Computed values

According to CCSD(T)//ωB97X-D3(BJ), the gas-phase reaction MoOF4 + Si(OSiH3)3 → MoOF3 + SiF(OSiH3)3 (second reactant: a molecular model of an E′ centre, which is a threefold Si with an unpaired electron; surface modeled: silica) (remark: not checked against measurements) has a reaction enthalpy at 298 K of -262.6 kJ/mol.